Calculated properties

r2SCAN+rVV10 gives hexagonal cadmium telluride a particle flatness (Wulff model) of 1 and a ⟨γ⟩_Wulff of 0.39 J m⁻². r2SCAN+rVV10 gives HgMgSe2 (Pmn2_1) a particle flatness (Wulff model) of 1.36 and a ⟨γ⟩_Wulff of 0.42 J m⁻². r2SCAN+rVV10 gives Al2Zn3Se6 (R3) (remark: with most of the surface rearranged) a particle flatness (Wulff model) of 1 and a Wulff area ratio A_{hkl}/A_total for the dominant form of 30 %. r2SCAN gives ScCrO3 (scandium chromite) (R3c) a particle flatness (Wulff model) of 1. r2SCAN gives Co3Sr2O8 (R-3m) a particle flatness (Wulff model) of 1 and a ⟨γ⟩_Wulff of 0.782 J m⁻². r2SCAN+rVV10 predicts that Sr3As4 (Fdd2) has a particle flatness (Wulff model) of 1.06 and a ⟨γ⟩_Wulff of 0.691 J m⁻². r2SCAN+rVV10 gives NbPrSrBaO6 (P2_1) a particle flatness (Wulff model) of 1.04. r2SCAN gives CrBa3O6 (Cmc2_1) a particle flatness (Wulff model) of 1.14, a Wulff area ratio A_{hkl}/A_total for the dominant form of 58 % and a ⟨γ⟩_Wulff of 0.32 J m⁻². r2SCAN gives Li3GaGeO5 (Pna21) a particle flatness (Wulff model) of 1.02, a Wulff area ratio A_{hkl}/A_total for the dominant form of 27 % and a ⟨γ⟩_Wulff of 1.192 J m⁻². r2SCAN predicts that CoAs (cobalt arsenide) (Pnma) has a particle flatness (Wulff model) of 1.03, a Wulff area ratio A_{hkl}/A_total for the dominant form of 37 %, a ⟨γ⟩_Wulff of 1.05 J m⁻² and an energy of formation for a particle 5 nanometres in size of -0.075 eV/atom. r2SCAN gives Zn2TaN3 (Cmc21) a particle flatness (Wulff model) of 1.28 and a ⟨γ⟩_Wulff of 1.54 J m⁻². r2SCAN+rVV10 predicts that Ag2HgSnSe2S2 (C2) has a particle flatness (Wulff model) of 1.21, a Wulff area ratio A_{hkl}/A_total for the dominant form of 30 % and a ⟨γ⟩_Wulff of 0.412 J m⁻². r2SCAN+rVV10 predicts that CdCu2GeTe2Se2 (C2) has a particle flatness (Wulff model) of 1.153, a Wulff area ratio A_{hkl}/A_total for the dominant form of 19 % and a ⟨γ⟩_Wulff of 0.52 J m⁻². r2SCAN predicts that Zr15GeO32 (P1) has a particle flatness (Wulff model) of 1.1 and a Wulff area ratio A_{hkl}/A_total for the dominant form of 23 %. r2SCAN+rVV10 predicts that Zn4Se3S (R3m) has a particle flatness (Wulff model) of 1, a ⟨γ⟩_Wulff of 0.57 J m⁻² and a Wadell sphericity of the Wulff polyhedron of 0.90. r2SCAN gives MgHfO3 (magnesium hafnate) (R3c) a particle flatness (Wulff model) of 1 and a ⟨γ⟩_Wulff of 1.87 J m⁻². r2SCAN+rVV10 gives wurtzite gallium(III) arsenide a particle flatness (Wulff model) of 1, a Wulff area ratio A_{hkl}/A_total for the dominant form of 41 % and a ⟨γ⟩_Wulff of 0.83 J m⁻². Measurements on GaAs (F-43m) find a surface energy of 0.73 J/m² (single crystal, (110) face, indentation bend fracture). r2SCAN+rVV10 predicts that BiHg6Cs3 (R3m) has a particle flatness (Wulff model) of 1.001 and a ⟨γ⟩_Wulff of 0.30 J m⁻². r2SCAN gives W3V3B8 (Pmm2) a particle flatness (Wulff model) of 1.063, a ⟨γ⟩_Wulff of 2.65 J m⁻², an energy of formation for a particle 5 nanometres in size of -0.420 eV/atom and a Wadell sphericity of the Wulff polyhedron of 0.89. r2SCAN gives Nb10Sr22O47 (P1) (remark: with most of the surface rearranged) a particle flatness (Wulff model) of 1.11. r2SCAN gives Ge2Nb2O7 (P2_1) a particle flatness (Wulff model) of 4.03, a Wulff area ratio A_{hkl}/A_total for the dominant form of 69 % and a ⟨γ⟩_Wulff of 0.24 J m⁻². r2SCAN+rVV10 predicts that Ga5CuTe8 (C2) has a particle flatness (Wulff model) of 1.055 and a ⟨γ⟩_Wulff of 0.51 J m⁻². r2SCAN predicts that ZrHf3O8 (P1) has a particle flatness (Wulff model) of 1.13, a Wulff area ratio A_{hkl}/A_total for the dominant form of 22 % and a Wadell sphericity of the Wulff polyhedron of 0.876. r2SCAN+rVV10 predicts that Cd2MgS3 (Cmc2_1) has a particle flatness (Wulff model) of 1.01, a ⟨γ⟩_Wulff of 0.67 J m⁻² and an energy of formation for a particle 5 nanometres in size of -0.941 eV/atom. r2SCAN predicts that Sn4CsS8 (R-3m) has a particle flatness (Wulff model) of 1.932 and an equilibrium crystal shape (ECS) elongation of 1. r2SCAN+rVV10 gives Cr2Bi6O15 (Ccc2) a particle flatness (Wulff model) of 1.01 and a ⟨γ⟩_Wulff of 0.62 J m⁻². r2SCAN+rVV10 predicts that Nb5Te8 (C2/m) has a particle flatness (Wulff model) of 3.68, a Wulff area ratio A_{hkl}/A_total for the dominant form of 65 %, a ⟨γ⟩_Wulff of 0.42 J m⁻² and an energy of formation for a particle 5 nanometres in size of -0.398 eV/atom. r2SCAN predicts that BaMgF4 (Cmc21) has a particle flatness (Wulff model) of 1.481, a Wulff area ratio A_{hkl}/A_total for the dominant form of 39 % and a ⟨γ⟩_Wulff of 0.55 J m⁻². r2SCAN gives AgGaO2 (Pna21) a particle flatness (Wulff model) of 1.07 and a ⟨γ⟩_Wulff of 1.029 J m⁻². r2SCAN+rVV10 gives BeCdS2 (Pna2_1) a particle flatness (Wulff model) of 1.02, a ⟨γ⟩_Wulff of 0.716 J m⁻² and an energy of formation for a particle 5 nanometres in size of -0.882 eV/atom. r2SCAN gives AlScN2 (Pmc2_1) a particle flatness (Wulff model) of 1.1, a ⟨γ⟩_Wulff of 1.908 J m⁻² and an energy of formation for a particle 5 nanometres in size of -1.519 eV/atom. r2SCAN+rVV10 predicts that Ag2GeSe2S (Cmc21) has a particle flatness (Wulff model) of 1.415, a Wulff area ratio A_{hkl}/A_total for the dominant form of 38 % and a ⟨γ⟩_Wulff of 0.34 J m⁻².